Calculated properties

Task: estimate the r2SCAN meta-GGA result for CrPtAl (P63/mmc) (remark: not the ground state).
Answer: magnetic moment 1.2 μB per atom